Computed values

compound & space group & system & functional & remark & result \\
\hline
Ge (germanium) & - & substitutional platinum, at the measured lattice, charge +1, spin 1/2, about C3v symmetry, nucleus: Ge with 1 Pt at 2.41 Å and 3 Ge at 2.44 to 2.48 Å, 2.41 Å from the atom with the most spin, mean of 3 alike & DD-PBE0 on HSE06 geometries & sensitive to the k-mesh; rough, as it's sensitive to the k-mesh; the isotropic part lacks core polarization & isotropic ⁷³Ge hyperfine coupling a -4.41 MHz; axial ⁷³Ge hyperfine coupling b (A∥ = a + 2b) -1.23 MHz \\
interstitial O in amorphous InGaZnO4 of low density (5.53 g/cm³) & - & at a site where it rests at charge 0 as a peroxide ion, with O bonded to Ga at 1.86 Å, and O bonded to Zn at 2.12 Å, Zn at 2.14 Å, In at 2.22 Å, Fermi level at the conduction band minimum, against ½O2 & r2SCAN & a learned potential made the glass; not checked against measurements, and a related check on crystals missed; a single hole may be bound too weakly; one site in one model & formation energy (charge -1) -0.21 eV \\
chlorinated m-HfO2(-111) with 2.3 on-top Cl and 6.9 bridge-site Cl per nm² & - & one impact of a neutral 50 eV Ar atom, incident along the normal, aimed at a point 0.1 Å from the highest Hf atom, on a line that passes 0.10 Å from Hf at the top and 1.27 Å from O 1.5 Å below the top, slab at 0 K, depths below the host's highest atom, negative above it & r2SCAN molecular dynamics & one trajectory, not a mean & gain in potential energy (at 0.8 fs) -0.03 eV; gain in potential energy (at 5 fs) 0.04 eV; gain in potential energy (at 9.2 fs) 0.61 eV; gain in potential energy (at 13.4 fs) 2.75 eV; gain in potential energy (at 17.8 fs) 7.19 eV; gain in potential energy (at 22.7 fs) 23.75 eV \\
beta-silicon nitride & - & complex formed by a carbon-on-silicon substitution and a titanium-on-silicon substitution, charge -3, spin 1/2, about C1 symmetry, nucleus: Si with 4 N at 1.70 to 1.76 Å, 2.95 Å from the atom with the most spin & DD-PBE0 on HSE06 geometries & the isotropic part lacks core polarization & isotropic ²⁹Si hyperfine coupling a -5.34 MHz; axial ²⁹Si hyperfine coupling b (A∥ = a + 2b) -0.88 MHz \\
H-transfer step from adsorbed HCOO to the Pt(111) surface, HCOO* → CO2* + H* & - & - & RPBE//rev-vdW-DF2 & - & activation barrier from the adsorbed reactant 1.09 eV \\
bare tetragonal SrTiO3(001), TiO2-ended & - & ordered monolayer of the amine C8H19N (R-NH2 → RNH2*, R = octyl) & BEEF-vdW on rev-vdW-DF2 geometries & this kind of calculation missed its lab check & packing density with the lowest energy per molecule (out of 3.3 and 4.95) 3.30 molecules/nm² \\
Ga(C2H5)3 adsorbed on a bare Ta(110) slab & - & coverage 0.81 per nm², reacted: split into GaC2H5 (on Ta), C2H5 (on Ta), C2H4 (on Ta) and H (on Ta), 2 Ga-C and 1 C-H bonds opened & rev-vdW-DF2 & the same calculation in r2SCAN+rVV10 missed its lab check; other products may be lower & reactive adsorption energy from the gas (negative if exothermic) -4.48 eV \\
ZrSi2 & Cmcm & Os on Si's site, the lowest of the inequivalent sites & optB86b-vdW on r2SCAN geometries & not checked against measurements & solution energy (against bulk Os and bulk Si) 1.33 eV \\
2H-molybdenum ditelluride & No. 194 & lithium-on-molybdenum substitution, with the pure elements as reservoirs & rev-vdW-DF2 with HSE06 band edges & not checked against measurements & formation energy with Fermi level in mid gap 2.11 eV; most stable charge with Fermi level in mid gap -1 e \\
bare, unpassivated (10-10) AlN & - & surface Al atom (bonded to 3 N, and to C of the adsorbate; level with the adsorbate-free surface's top heavy atom) beside reacted AlEt3 (split into C4H10Al (on Al and N) and C2H5 (on Al)), coverage 1.08 per nm² & PBEsol ΔSCF on r2SCAN+rVV10 geometries & its lab check passed, but had no case like this; its calibration, in a metal, may not carry over; other products may be lower & core-level Al 2p3/2 binding energy (from the vacuum level of the adsorbate-free surface, calibrated to one measured line) 78.31 eV \\
RhCl(CO)2* dissociation into RhCl(CO)* and CO* on O-precovered Rh(211) (7.5 O/nm²) & - & in-plane cell area 1.07 nm² & harmonic transition-state theory on rev-vdW-DF2 & this method missed its lab check on clean surfaces' barriers; the barrier may be too high, as the path starts above the reactants' lowest state; the layer rearranges into a higher form than its reference, and a lower one may exist; may be too fast, as any rise to the separated fragments isn't counted & log10 of the reaction probability per collision from the gas (300 °C, if the layer doesn't block it) 0.0 \\
hydroxylated α-cristobalite SiO2(101) (single silanols, 4.9 OH/nm²) & - & reaction O-WF5* + H2S → O-WF4(SH)* + HF (co-reactant's ligand exchange; following O-H* + WF6 → O-WF5* + HF; the grafted W is bonded to one O of the surface), 1.63 nm² cell & r2SCAN+rVV10 & so low a frequency is only rough & lower bound on the transition state's imaginary frequency 187 cm-1 \\
the transition state in the aqueous cleavage of the W-N bond of WO2(OH)-NHWO2OH (a cluster model of the oxidised surface of a nitride of W) by OH⁻ & - & 3 further explicit waters, etchant at 1 mol/L, hydrolysis; at this point: W-N breaks & B3LYP-D4/C-PCM & - & W-N distance (bond to the leaving group) 3.393 Å; magnitude of the imaginary frequency 93 cm-1 \\
α-alumina & No. 167 & complex formed by a calcium-on-aluminum substitution and a calcium-on-aluminum substitution, charge -1, spin 1/2, about C1 symmetry, nucleus: Al with 6 O at 1.82 to 1.97 Å, 1.92 Å from the atom with the most spin & DD-PBE0 on HSE06 geometries & - & quadrupole coupling eQVzz/h of ²⁷Al 3.77 MHz; net spin on the atom (in its Voronoi cell) -0.009 electrons \\
polar orthorhombic (Pca21) HfO2 with La on 6.25% of the cation sites and compensating vacancies on 1.56% of the O sites & - & (001) film at +2% biaxial strain, one quasi-random Hf30La2O63 cell, uniform polarization reversal with oxygen crossing the cation planes, through Pbcm & r2SCAN+rVV10 & this method missed its lab check; real films switch at far lower fields & intrinsic coercive field from the path's steepest slope (forward) 16.8 MV/cm; intrinsic coercive field from the path's steepest slope (backward) 16.6 MV/cm \\
V_O+NH near the interface of amorphous HfO2 on amorphous InGa3Zn2O8 & - & 0.7 Å into the amorphous InGa3Zn2O8 from interface 1 & r2SCAN & one site in one model; the glass itself may hold the carrier; the passivant doesn't stay bonded at the defect; includes a wider rearrangement of the stack; the same calculation in HSE06 missed its lab check & transition level above valence band of amorphous InGa3Zn2O8 (+5/0) 1.35 eV \\
clean bixbyite-type In2O3(111) surface & - & band of the antisymmetric In-O stretch of O bonded to Hf and three In (mixed with the In-O stretch of O bonded to Hf and two In; one mode per cell) at the reacting site after the step HfCl4 → HfCl3* + Cl*, 1.8 nm² cell & rev-vdW-DF2 & not checked against measurements; the product may have lower forms; less sure, as it couples to atoms that were held & infrared intensity (per cell, field normal to the surface) 6.7 km/mol \\
4H-silicon carbide & No. 186 & niobium-on-silicon substitution, 4H polytype, charge 0, spin 1/2, on the quasi-cubic site of Si, about C1 symmetry, nucleus: C with 3 Si at 1.86 to 1.87 Å and 1 Nb at 2.12 Å, 2.12 Å from the atom with the most spin & DD-PBE0 on HSE06 geometries & not fully relaxed & isotropic ¹³C hyperfine coupling a -13.8 MHz; axial ¹³C hyperfine coupling b (A∥ = a + 2b) 1.21 MHz; net spin on the atom (in its Voronoi cell) 0.029 electrons \\
dissociation step *HfH(NH) → *HfH + *NH on the (100) facet of HfN terminated by both Hf and N & - & - & r2SCAN+rVV10//rev-vdW-DF2 & the same calculation in rev-vdW-DF2 missed its lab check & activation barrier from the adsorbed reactant 2.46 eV \\
amorphous 1:4:1 indium-gallium-zinc oxide & - & Zn atom (neighbours O at 1.90, 1.95, 2.01, 2.24 and 2.33 Å; nearest metal Ga at 2.83 Å), defect-free, quenched sample 8 & r2SCAN ΔSCF & not checked against measurements; a learned potential made the glass & core-level Zn 2p binding-energy shift (relative to its element's mean in the defect-free film) -0.47 eV \\
H-terminated Si0.5Ge0.5(100)-(2×1) (one H per dimer atom) & - & band of the antisymmetric deformation of CH3 bonded to N (the higher in wavenumber of 2 such; 3 modes per cell) at the reacting site after the step Si-H* + Hf(NEtMe)4 → Si-Hf(NEtMe)3* + HNEtMe, 1.2 nm² cell & r2SCAN+rVV10 & one random arrangement of the alloy; the product may have lower forms & harmonic wavenumber of the band's lowest mode 1495 cm-1; harmonic wavenumber of the band's highest mode 1499 cm-1 \\
1T-HfS2 (monolayer, free-standing), defect: Ag adatom & - & - & HSE06 & - & most stable charge with Fermi level in mid gap 1 e; highest stable charge 1 e; lowest stable charge 0.00 e \\
otherwise H-covered Si(110) & - & loss peak (mostly the Si-H stretch of SiH bonded to three Si; the higher in wavenumber of 2 such) in the infrared difference spectrum (after less before, reacting groups only, field normal to the surface, 20 cm-1 line width) of the step SiH2Cl* → SiH* + HCl(g) (at two bonded surface atoms (Si-SiH2Cl and Si-H)), 1.3 nm² cell & r2SCAN+rVV10 & not checked against measurements; the product may have lower forms & infrared intensity lost (per cell, as that of one line of the same height) 8.6 km/mol \\
amorphous 1:1:4 indium-gallium-zinc oxide & - & In atom (bonded to 6 O at 2.14 to 2.52 Å), defect-free, quenched sample 6 & HSE06 on r2SCAN geometries & such values missed their lab check, which had only other elements; a learned potential made the glass & quadrupole coupling C_Q of ¹¹⁵In 203 MHz \\
a (001) superlattice of perovskite BaTiO3 and BaZrO3 & - & 3 and 1 cation planes in turn, stress-free, space group Pmc21, pseudocubic axes a ≤ b & r2SCAN+rVV10 & this method missed its lab check; the cell is polar, so this may be a frozen ferroelectric's response & soft-mode frequency along a 163 cm-1; soft-mode frequency along b 163 cm-1; soft-mode frequency along c 149 cm-1; soft-mode share of the ionic permittivity along a 0.14; soft-mode share of the ionic permittivity along b 0.14; soft-mode share of the ionic permittivity along c 0.71 \\
fluorinated wurtzite ZnO(10-10), with 11.9 F per nm² & - & ligand transfer F* + Al(CH3)3 → CH3* + AlF(CH3)2, which hands CH3 to a top Zn atom (originally bonded to 4 F and 1 O; already with 1 CH3 in place of as many F; already 4.5 Å from its original site), 1.34 nm² cell & r2SCAN+rVV10 & this method missed its lab check on barriers; a higher saddle may lie on the way; a lower path may exist; a more strongly bound state lies off this path; the barrier may be largely the molecule's release from another site; the surface is metastable, as it has a lower form & overall barrier (largest rise from any state to a later one, desorption included) 1.52 eV \\
Si–Si bond cleavage by water in the Si cluster model SiH(SiH3)2-SiH3 in the aqueous phase & - & no further explicit waters, etchant at 1 mol/L, direct path with no adduct & ωB97M-V/C-PCM//B3LYP-D4 & this method missed its lab check; the change with temperature is unreliable & log10 of the Eyring rate per bond in s⁻¹ (80 °C, in pure water) -15.0; log10 of the Eyring rate per bond in s⁻¹ (160 °C, in pure water) -10.7 \\
amorphous Ga-Zn oxide (Ga:Zn = 1:5) & - & O atom (bonded to 4 Zn; to 5 Zn without the defect; 3.02 Å from the defect) at interstitial H (charge +1; as a hydroxyl; nearest metals Zn at 2.5 Å, Zn at 2.5 Å, Zn at 2.6 Å, Zn at 2.8 Å and Zn at 2.9 Å) & r2SCAN & not checked against measurements; a learned potential made the glass; includes a lasting rearrangement of the glass; without the cell's charged background, about 0.2 eV higher per unit of positive charge; with the core hole its sign may differ & initial-state O 1s binding-energy shift (relative to its element's mean in the defect-free film) 0.27 eV; initial-state O 1s binding-energy shift (relative to the same atom without the defect) 0.09 eV \\
wurtzite-type Al0.67Sc0.33N doped with titanium on 8.33% of the cation sites and carbon on 8.33% of the anion sites & - & stress-free, one quasi-random Al28Sc16Ti4C4N44 cell & HSE06 on r2SCAN+rVV10 geometries & this method missed its lab check & calculated band gap (counting any defect levels) 3.38 eV \\
the reaction CH2CHNCCH2* → CH2CNCCH2* + H* on Co/Si-terminated CoSi2(110) & - & - & harmonic transition-state theory on RPBE//rev-vdW-DF2 & the surface itself rearranges & log10 of the forward rate constant in s⁻¹ (200 °C) 6.0; log10 of the forward rate constant in s⁻¹ (300 °C) 7.4; log10 of the forward rate constant in s⁻¹ (400 °C) 8.4 \\
a Si vacancy near the interface of SiO2 on Si(111) & - & 7.8 Å into the Si from interface 2, at a site bonded to 4 Si & TASK & one site in one model; shallow levels aren't counted; a nearby site is lower; a lower state of another sort isn't counted & stable charge with the Fermi level at the VBM of Si 0.00 e; stable charge with the Fermi level at the CBM of Si -2 e \\
beta-gallium oxide & - & complex formed by a sulfur-on-oxygen substitution and a zinc-on-gallium substitution, charge 0, spin 1/2, on the Ga site with 4 O at a mean 1.84 Å and the O site with 3 Ga at a mean 1.91 Å, about Cs symmetry, nucleus: O with 3 Ga at 1.84 to 1.94 Å, 3.08 Å from the atom with the most spin, mean of 2 alike & HSE06 & this charge is never the stable one & net p spin on the atom (in its PAW sphere) 0.015 electrons \\